When a Te self-interstitial (Te_i) in CsNaTe in P4/nmm, tetragonal is calculated with DD-RSH-CAM (remark: further charges may be stable), the (0/2-) transition level above the valence band is 2.84 eV and the (0/2-) transition level below the conduction band is 0.97 eV.